First-principles data

compound & space group & functional & remark & formation energy from the elements [eV per atom] \\
\hline
PdPtSbCd & P3m1 & DFT-PBEsol & doubtful: it includes the strain energy of another functional's geometry & -0.31 \\
K3CoTi7O17 & Cm & PBE+U & - & -3.11 \\
ordered Sc0.5In0.5N & R-3m & WC & - & -1.13 \\
Ge2ZrHfO6 & P4/mmm & SevenNet-l3i5 (machine-learned potential) & - & -2.03 \\